Simulation summary

formula & case & method & direction-averaged surface stress (tensile positive) [N/m] \\
\hline
blue gold (In$_{2}$Au) & (100) facet, terminated by a half layer of Au, with 2 In beneath & DFT (r2SCAN) & -0.3 \\